Calculated properties

[r²SCAN+U shifted to the HSE06 gap] LiNiPdF6 (No. 102): RI (long-wavelength limit) = 1.74, high-frequency dielectric constant ε∞ = 3.01, n(589 nm) = 1.79, birefringence Δn at long wavelengths = 0.078, optical anisotropy Δn (589 nm) = 0.090, lowest photon energy with direct absorption coefficient α_dir ≥ 1 μm⁻¹ = 2.69 eV
[r²SCAN shifted to the HSE06 gap] Li2NpN2 (No. 164): RI (long-wavelength limit) = 2.74, high-frequency dielectric constant ε∞ = 7.49, n(589 nm) = 3.12, birefringence Δn at long wavelengths = 0.712, optical anisotropy Δn (589 nm) = 1.114, lowest photon energy with direct absorption coefficient α_dir ≥ 1 μm⁻¹ = 2.49 eV
[r²SCAN+rVV10 shifted to the HSE06 gap] YMnInSe3 (No. 63): RI (long-wavelength limit) = 2.81, high-frequency dielectric constant ε∞ = 7.92, n(589 nm) = 3.28, birefringence Δn at long wavelengths = 0.062, optical anisotropy Δn (589 nm) = 0.060, lowest photon energy with direct absorption coefficient α_dir ≥ 1 μm⁻¹ = 2.18 eV
[r²SCAN+rVV10 shifted to the HSE06 gap] C12H14BrNO2 (No. 4): RI (long-wavelength limit) = 1.73, high-frequency dielectric constant ε∞ = 2.99, n(589 nm) = 1.76, birefringence Δn at long wavelengths = 0.247, optical anisotropy Δn (589 nm) = 0.282, Abbe number (νd) = 27